compound  system  functional  remark  ν_anh (Morse estimate) [1/cm]
Q³ α-cristobalite SiO2(101) surface (4.9 SiOH nm⁻²)  band of the O-H stretch of weakly hydrogen-bonded OH bonded to Si and Zn (one mode per cell) at the reacting site before the step Zn-O-H* + HfCl4 → Zn-O-HfCl3* + HCl (earlier: ZnMe2 binds at O-H and loses Me as CH4, then H2O replaces the grafted group's Me with OH, releasing CH4), lateral cell size 1.6 nm²  r2SCAN+rVV10  such values missed their lab check in r2SCAN+rVV10; rough for a hydrogen-bonded group  3475